Calculated properties

PBEsol predicts that the (010) surface of PbCrO4 (Cmmm) (10.1 Å film) has a surface energy of 0.58 J/m2. HSE06@PBE gives a neutral C-on-Zr antisite defect (CZr) in ZrSiC2 (R3m) (+3.6% biaxial strain in the (0001) plane of the ordered structure, 28-atom supercell) a calculated gap between filled and empty levels of 0.884 eV. SCAN gives awaruite (Ni3Fe) a density of states within about 0.4 eV of the Fermi level of 0.614 states/eV per atom, a spin polarisation near the Fermi level of -58.01 % and a largest spin moment on one atom of 3.153 μB. As measured, it has an ordered moment of 2.97 μB (Cu3Au type (L1_2), for Fe, 298 K, neutron diffraction and magnetization). PBE predicts that the (11-20) surface of ordered In0.2Ga0.8Sb (R3m) (4.5 Å thin film) has a surface energy of 0.33 J/m2. PBE gives TiTa2MoSi8 (Pmm2) a calculated band gap of 0.00 eV. PBEsol gives the (0001) surface of hcp Co (P63/mmc) (5.9 Å film) a mean distance to the nearest neighbour of 2.407 Å, a distance between the film's outermost nuclei of 3.894 Å and a shortest distance between two atoms of 2.407 Å. PBE gives a S-for-Cl substitution (SCl) (next to 1 Mg and 2 Zn) in a sheet of Mg2ZnCl6 (substitution level 1/18) (remark: doubtful) an electron affinity of 6.79 eV. PET-OMat-S+D3(BJ) (machine-learned potential) gives In2GaSe3 (Cm) (remark: without LO-TO splitting) a top optical phonon of 256 cm-1. r2SCAN gives the (101) surface of Ni2TlS2 (I4/mmm) (10.7 Å thin film) a density of states within about 0.2 eV of the Fermi level of 0.942 states/eV per atom. PET-OMat-S (machine-learned potential) predicts that MnCoFe3Ni3 (P-4m2) has an energy of formation of 0.02 eV/atom. PBEsol gives the (001) surface of Li2Pt3B (P4_332) (6.8 Å thin film) a density of states within about 0.2 eV of the Fermi level of 0.333 states/eV per atom. PBE0@PBE gives the (110) surface of chalcopyrite AgGaSe2 (8.4 Å thin film) a calculated smallest direct gap of 3.092 eV. In the lab, bulk AgGaSe2 (I-42d) shows a band gap of 1.8 eV.